At the ωB97X-D3(BJ) level, the product complex of the gas-phase ligand exchange VOCl3 + Al(N(CH3)2)3 → VO(N(CH3)2)Cl2 + Al(N(CH3)2)2Cl (singlet state) shows a ΔS(298 K, 1 bar) relative to separated reactants of -216.3 J/(mol K), an internuclear distance R(V–N) of the additional bond between the two reactant fragments of 2.07 Å, a MBO of the extra V–N bond between the two reactants of 0.68 and a Hirshfeld partial charge summed over the first reactant's atoms of -0.31 e.
According to RPBE//r2SCAN+rVV10, the reaction N-SiH2(NEt2)* + NH2 → N-SiH(NH2)(NEt2)* + H (ligand's substitution by a radical; following N-H* + SiH2(NEt2)2 → N-SiH2(NEt2)* + HNEt2; the grafted Si is bonded to one NH of the surface) on β-Si3N4(0001), surface coverage 6.0 NH2 nm⁻² and 6.0 NH nm⁻² (1.50 nm² supercell) (remark: not checked against measurements; a barrierless path may exist; a higher saddle may lie on the way; a lower path may exist) has an apparent activation energy (TS relative to the separated reactants) of 0.24 eV and a reverse barrier from the adsorbed products of 0.71 eV.